First-principles data

hybrid DFT (HSE06) run on LaCu2Zn2 [Fmmm, no. 69] (remark: doubtful: this method may have relaxed the cell to another structure than the given one) finished: electronic density of states near the Fermi level (within about 0.4 eV) = 0.524 states/eV per atom
BEEF-vdW run on CoNi3Si8 [Pm-3m, no. 221], -1.5% strain applied along the [110] axis finished: electronic density of states near the Fermi level (within about 0.4 eV) = 0.193 states/eV per atom, E_strained − E_unstrained = 1.949 meV per atom, uniaxial stress (tension positive) = -2.971 GPa
WC run on Ir4Pt2NiRhAl4 [I4mm, no. 107] finished: electronic density of states near the Fermi level (within about 0.4 eV) = 0.856 states/eV per atom
MS0 run on BaMg2InGa [Fmm2, no. 42] finished: electronic density of states near the Fermi level (within about 0.4 eV) = 0.533 states/eV per atom
TPSS run on Co2HfV [P4/mmm] finished: electronic density of states near the Fermi level (within about 0.4 eV) = 0.867 states/eV per atom, spin polarization near the Fermi level = 74.11 %, maximum local spin moment = 1.114 μB
HISS run on MoS3 (molybdenum trisulfide) [Imma, no. 74] finished: electronic density of states near the Fermi level (within about 0.4 eV) = 0.452 states/eV per atom
rMS-RPBEl run on W5TiN6 [P3m1, no. 156] finished: electronic density of states near the Fermi level (within about 0.4 eV) = 0.576 states/eV per atom
hybrid DFT (HSE06) run on In5GaS8 [I-4, no. 82], -2% strain applied along the [110] axis (remark: doubtful: this method may have relaxed the cell to another structure than the given one) finished: electronic density of states near the Fermi level (within about 0.4 eV) = 0.226 states/eV per atom, E_strained − E_unstrained = 2.223 meV per atom, uniaxial stress (tension positive) = -1.399 GPa